{"compound": "disilicon dinitride oxide", "space_group": "Cmc2_1", "system": "complex of a N-on-O antisite defect and an Al dopant on a Si site, in its lowest form at each charge", "method": "hybrid DFT (HSE06)", "remark": "not checked against measurements", "relaxation volume of the defect with charge 0 [Å^3]": 10.3}
{"compound": "wurtzite gallium nitride", "space_group": "P6_3mc", "system": "complex of an O dopant on a N site and a Mn dopant on a Ga site, in its lowest form at each charge", "method": "hybrid DFT (HSE06)", "remark": "not checked against measurements", "trace of the relaxation volume tensor for q = +1, E_F at the VBM [Å^3]": 2.0, "defect relaxation volume in charge state +1 at E_F = E_CBM [Å^3]": 8.1, "dE_f/dε_∥ ((001) biaxial strain, tension positive, charge state +1, E_F = E_VBM) [meV/%]": -128, "dE_f/dε for uniaxial stress ∥ [100] (ε > 0 in tension, q = +1, E_F = E_VBM, min. over orientations) [meV/%]": -56, "upper limit over orientations of the formation energy vs. tensile strain slope, uniaxial stress along [100], charge +1, Fermi energy at the valence band edge [meV/%]": -37}
{"compound": "Al5Mo", "space_group": "R-3c", "system": "complex of a vacant Al site and the N interstitial, vacancy on the 18e Al site", "method": "DFT (r2SCAN)", "remark": "probably only metastable against splitting into two defects", "relaxation volume in a 192-site supercell [Å^3]": 2.8, "separation between the defect atom and its nearest Al neighbour [Å]": 1.83, "distance from the N defect atom to the center of the vacant site [Å]": 1.72}
{"compound": "w-aluminum nitride", "system": "complex of a Si dopant on an Al site and a Hf dopant on an Al site, in its lowest form at each charge", "method": "DFT (r2SCAN)", "remark": "not checked against measurements", "trace of the relaxation volume tensor for q = -1, E_F at the VBM [Å^3]": 12.2, "defect relaxation volume in charge state -1 at E_F = E_CBM [Å^3]": 5.5, "dE_f/dε_∥ ((001) biaxial strain, tension positive, charge state -1, E_F = E_VBM) [meV/%]": -289, "dE_f/dε for uniaxial stress ∥ [100] (ε > 0 in tension, q = -1, E_F = E_VBM, min. over orientations) [meV/%]": -111, "upper limit over orientations of the formation energy vs. tensile strain slope, uniaxial stress along [100], charge -1, Fermi energy at the valence band edge [meV/%]": -99}
{"compound": "iridium monosilicide", "space_group": "Pnma", "system": "interstitial P diffusion, at rest P takes a site of Si and pushes that atom out, at the highest saddle for diffusion in three dimensions, P next to 4 Si and 6 Ir, host Si displaced off the lattice sites", "method": "DFT (r2SCAN)", "remark": "rough, from a coarse k-mesh", "relaxation volume [Å^3]": 14.7}
{"compound": "zirconium carbide", "space_group": "Fm-3m", "system": "interstitial F diffusion, at rest F takes a site of C and pushes that atom out, at the highest saddle for diffusion in three dimensions, F next to 1 C", "method": "DFT (r2SCAN)", "remark": "rough, from a coarse k-mesh", "relaxation volume [Å^3]": 12.6}
{"compound": "zincblende gallium arsenide", "system": "complex of a Zn dopant on a Ga site and an O dopant on an As site, in its lowest form at each charge", "method": "hybrid DFT (HSE06)", "relaxation volume of the defect with charge 0 [Å^3]": -16.5, "strain derivative of the formation energy in charge state 0 under tensile biaxial strain in the (001) plane [meV/%]": 85, "rate of change of the formation energy with uniaxial-stress tensile strain along [110], q = 0, lowest value over orientations [meV/%]": 11, "rate of change of the formation energy with uniaxial-stress tensile strain along [110], q = 0, highest value over orientations [meV/%]": 72}
{"compound": "cubic yttrium oxide", "system": "complex of a Si dopant on an Y site and a Ca dopant on an Y site, in its lowest form at each charge", "method": "DFT (r2SCAN)", "remark": "not checked against measurements", "trace of the relaxation volume tensor for q = +1, E_F at the VBM [Å^3]": -8.9, "defect relaxation volume in charge state +1 at E_F = E_CBM [Å^3]": -4.6}